27R-SiC in R3m, rhombohedral (under biaxial strain of +1.6% in the (0001) plane, other dimensions fixed) was studied in DFT (PBEsol), where its strain energy equals 9.709 meV per atom and its average in-plane stress (tensile positive) equals 9.086 GPa.
Within DFT (PBEsol), Ca1 Hf2 O6 Sr1 in Pmc2_1, orthorhombic is found to have a static dielectric constant ε_0 of 31.2.
Within DFT (r2SCAN), NaScBi2O6 in R3 (-1.5% biaxial strain in the (0001) plane) is found to have an ε_zz (z normal to the (0001) plane) of 1.678 %.
Within DFT (r2SCAN), Mn1 Sn1 Tl1 in I4mm, tetragonal (remark: doubtful: it relaxed to a cell whose proportions differ from the given one's by over 8%) is found to have a density of states within about 0.2 eV of the Fermi energy of 0.602 states/eV per atom, a mean carrier speed at the Fermi energy of 6.446 10⁵ m/s, a spin polarization P close to the Fermi level of -12.28 %, an elastic tensor component C11 of 57.09 GPa, an elastic tensor component C12 of 26.16 GPa and an elastic tensor component C13 of 26.14 GPa.
half-Heusler TaFeSb (+2.4% (111) biaxial strain) was studied in DFT-LDA, where its volume equals 17.0 Å³ per atom.
Cs4 H4 S3 Te1 in Cm, monoclinic (in the Rb4H4TeS3 lattice) was studied in hybrid DFT (HSE06), where its average distance from each atom to its closest neighbor equals 2.014 Å and its mean first-shell distance ⟨R⟩ for the Cs site equals 3.258 Å.
Ge1 Si2 Sn2 in R-3m, rhombohedral (under biaxial strain of +1.6% in the (0001) plane, other dimensions fixed) was studied in hybrid DFT (HSE06) (remark: doubtful), where its calculated minimum direct energy gap equals 0.416 eV.
Within DFT (r2SCAN), Ti2 W5 in R-3m, rhombohedral is found to have a volume of 15.9 Å³ per atom.
Within DFT-LDA, GaBr2I in P-1 (at 8 GPa) is found to have a volume of 24.3 Å³ per atom.
Within PET-OMat-S (machine-learned potential), Ag2 Ba1 Se4 Si1 in I222, orthorhombic is found to have a volume of 27.3 Å³ per atom.
CoI3 in R-3 (at 4.5 GPa) was studied in vdW-DF-cx (remark: doubtful: the gap is so narrow that the bands may be crossed or inverted), where its calculated minimum direct energy gap equals 0.452 eV.
Co3 Ga2 V1 in P4/mmm, tetragonal was studied in DFT (PBEsol), where its bulk modulus B_0 equals 216 GPa.